{"compound": "defect complex of a threefold-coordinated vacancy and an adjacent scandium impurity in HfO2 at Δμ(O) = −1 eV", "method": "HSE", "first-electron thermal trap depth below the CBM [eV]": 1.73, "first-electron lattice relaxation energy E_rel [eV]": 1.18, "U value of the defect [eV]": 0.617, "EB [eV]": 0.913}
{"compound": "ordered CoGa0.5Al0.5", "space_group": "Fm-3m", "method": "r²SCAN", "maximum on-site magnetic moment [μB]": 0.69, "Js [T]": 0.00, "unsigned degree of spin polarisation at EF [%]": 0.0, "ferromagnetic stabilization energy relative to the lowest competing magnetic order [meV per magnetic atom]": -31.9}
{"compound": "germanium-doped InP with a dopant concentration of 1×10¹³ cm⁻³ under an applied strain of +0.45%", "method": "VASP (r2SCAN)", "Eb [meV]": 97.9, "root-mean-square radius √⟨r²⟩ [nm]": 1.35, "carrier freeze-out point [K]": 99.3}
{"compound": "Ca3La8N9H2", "space_group": "P-1", "method": "r2SCAN+rVV10", "ρ_calc [g/cm3]": 5.76, "decomposition energy ΔEd (compound minus competing phases) [meV/atom]": 4, "atomization energy per atom [eV per atom]": 5.40, "density of states at the Fermi level [per eV per atom]": 0.17}
{"compound": "Li2Ce4N4S3", "space_group": "R-3m", "method": "r2SCAN+rVV10", "total magnetic moment per atom [μ_B/atom]": 0.00}
{"compound": "Cu: the Cu(100) surface with 1 O and 1 H added, structure 068dbc", "method": "Our DFT code (PBEsol)", "ΔE vs. initial structure [eV]": -0.22}
{"compound": "CePa2", "space_group": "P6/mmm", "system": "(11-20) slab", "method": "GGA-PBE", "electron work function [eV]": 3.30}
{"compound": "LiSnIO6", "space_group": "P312", "method": "r2SCAN+rVV10", "volume [Å3/atom]": 10.4}
{"compound": "Cu2Al", "space_group": "I4/mmm", "system": "(110) surface", "method": "r²SCAN", "remark": "on (110), nearest to Cu", "activation barrier Ea for dissociative adsorption of H2(g) calculated with the r2SCAN functional [eV]": 0.62, "energy of the H2 dissociation transition state with the r2SCAN functional [eV]": 0.62, "r²SCAN co-adsorption energy of adjacent H2 fragments [eV]": -0.26}
{"compound": "Be–O in 6 nm of Ga22In14N36", "method": "VASP (PBE+U)", "Et − Ev [eV]": 0.2375}
{"compound": "RbYSe2", "space_group": "R-3m", "method": "HSE", "calculated bandgap energy [eV]": 2.77}
{"compound": "LaPtSi2", "space_group": "Cmcm", "system": "(001) slab", "method": "learned potential, on a structure that it relaxed and DFT didn't", "H adsorption energy from a machine-learned potential (structure relaxed with the same potential) [eV]": -0.54, "energy of adsorption of CH3 from a machine-learning force field (MLFF) at the MLFF-relaxed geometry [eV]": 0.11}
{"compound": "WC", "space_group": "Fm-3m", "method": "r²SCAN", "ρ_calc [g/cm3]": 15.64, "atomization energy per atom [eV per atom]": 7.48, "density of states at the Fermi level [per eV per atom]": 0.498, "experiment": "WC (hexagonal, P-6m2): density 15.72 g/cm³, cohesive energy 8.31 eV per atom (atomization energy from thermochemical data at 298 K)"}
{"compound": "TlCoS2", "space_group": "R-3m", "method": "r2SCAN+rVV10", "ρ_calc [g/cm3]": 6.90, "atomization energy per atom [eV per atom]": 3.76, "density of states at the Fermi level [per eV per atom]": 0.674}
{"compound": "PaIr3B2", "space_group": "P6/mmm", "method": "LDA", "ρ_calc [g/cm3]": 17.55, "density of states at the Fermi level [per eV per atom]": 0.53}
{"compound": "H3C–Si–Si–CH3 dimers", "method": "VASP (PBE, initial state)", "ΔBE(Si 2p, right atom) [eV]": 0.07}
{"compound": "BaAuSi", "space_group": "P213", "method": "r²SCAN", "total magnetic moment per atom [μ_B/atom]": 0.00}
{"compound": "Na3YCl6", "space_group": "P-31c", "method": "r2SCAN+rVV10", "ρ_calc [g/cm3]": 2.48, "decomposition energy ΔEd (compound minus competing phases) [meV/atom]": 12, "atomization energy per atom [eV per atom]": 3.92}
{"compound": "Al2O3: α-Al2O3 with 1 C and 2 H added, structure 1d39ac", "method": "r²SCAN", "ΔE vs. initial structure [eV]": -7.63}
{"compound": "Ca2Pd6H", "space_group": "R3m", "method": "r²SCAN", "volume [Å3/atom]": 15.4}
{"compound": "MgMoO3", "space_group": "P-1", "method": "r²SCAN", "bulk modulus K [GPa]": 181}
{"compound": "HfRuP", "space_group": "P-62m", "system": "(11-21) surface", "method": "RPBE", "DFT-RPBE N2 dissociation barrier relative to the adsorbed molecule [eV]": 0.90, "RPBE energy barrier for dissociative chemisorption of N2(g) [eV]": 0.54, "RPBE dissociative adsorption energy of N2 (adjacent fragments) [eV]": -1.07, "RPBE transition-state energy for N2 dissociation [eV]": 0.54, "non-dissociative N2 adsorption energy with the RPBE functional [eV]": -0.37}
{"compound": "Ge in MFS-type silica with 3 Ge", "method": "Our DFT code (PBE-D3)", "E_bind(CH3CN) [kJ/mol]": 56.5, "mass density (ρ) [g/cm3]": 2.09, "diameter of the largest free sphere (Df) [Å]": 4.4}
{"compound": "MgVO3", "space_group": "Cmcm", "method": "r2SCAN+U", "calculated bandgap energy [eV]": 2.53}